Formula, System, Theory, Remark, Result
hydroxylated m-ZrO2(-111) slab carrying 4.5 bridging OH per nm², "reaction [C6H6N]* + Hf(NMe2)4 → NMe2* + [C6H6N]Hf(NMe2)3* (Hf(NMe2)4 = tetrakis(dimethylamido)hafnium) at a full inhibitor layer of aniline (bound by aniline + OH* → C6H6N* + H2O; 2.3 per nm²), slab cell with a surface area of 1.33 nm²", optB88-vdW//r2SCAN+rVV10, not checked against measurements; in the adsorbed product the ligand only bridges to the surface, E(adsorbed products) − E(separated reactants) -0.86 eV
amorphous Al2O3 surface with 7.2 OH groups per nm² after bis(ethylcyclopentadienyl)ruthenium reacts with O-H* to form O-Ru(EtCp)* and release ethylcyclopentadiene, "reaction Ru(EtCp)* + H2 → RuH* + EtCpH, slab cell with a surface area of 1.11 nm²", HSE06-D3(BJ)//r2SCAN+rVV10, not checked against measurements; one patch of a glass that a learned potential made; the reference surface relaxed to a lower form; the slab has a lower form, "E(adsorbed products) − E(separated reactants) 0.32 eV; reaction energy from the separated reactants to the separated products, with the surface annealed 3.16 eV"